Calculated properties

trigonal ordered HgSe$_{0.5}$Te$_{0.5}$ (No. 156) / PBE+rVV10L / E$_{form}$: -0.12 eV per atom
tetragonal FeCo$_3$PtNi$_3$ (No. 115), +1.6% uniaxial strain along [001] / EAM (force field) / V/N: 11.4 Å³/atom
EuPb3 (P4/mmm) / WC / net magnetization: 0.00 μB/atom
monoclinic ordered CsGeBr$_{1.5}$I$_{1.5}$ (No. 8), -1.2% biaxial strain in the (001) plane / DFT (PBEsol) / reciprocal of the direction-averaged inverse hole effective mass: 0.051 m_e / direction-averaged in-plane stress σ$_{ip}$ (positive for tension): -0.511 GPa